Computed values

Q: What does PBEsol give for intermetallic RbKAuBi (space group #11) (remark: without LO-TO splitting)?
A: The top zone-centre optical mode is 153 1/cm.

Q: What does PET-OMat-S (machine-learned potential) give for intermetallic Cd3Y6Al2In (space group #71) (remark: without LO-TO splitting)?
A: The top zone-centre optical mode is 222 1/cm.

Task: estimate the SevenNet-0 (machine-learned potential) result for intermetallic Ba3Bi2 (space group #164) (on the lattice of Sr3Bi2) (remark: without LO-TO splitting).
Answer: top zone-centre optical mode 82 1/cm

Q: What does SevenNet-0+D3(BJ) (machine-learned potential) give for Bi3SbS4Br4 (space group #1) (+2.4% biaxial strain in the (100) plane) (remark: without LO-TO splitting)?
A: The top zone-centre optical mode is 297 1/cm.

Task: estimate the HSE06 result for LiPd2In (space group Fm-3m) (remark: without LO-TO splitting).
Answer: top zone-centre optical mode 345 1/cm

Task: estimate the r2SCAN result for CaLa2TiO6 (calcium lanthanum titanium oxide) (space group #146) (remark: doubtful; without LO-TO splitting).
Answer: top zone-centre optical mode 695 1/cm

Q: What does MACE-MPA-0 (machine-learned potential) give for MgCd2Zn3O6 (space group P3m1) (remark: without LO-TO splitting)?
A: The top zone-centre optical mode is 550 1/cm.

Q: What does optB88-vdW give for intermetallic CaMg2Cu2 (space group #139) (remark: without LO-TO splitting)?
A: The top zone-centre optical mode is 315 1/cm.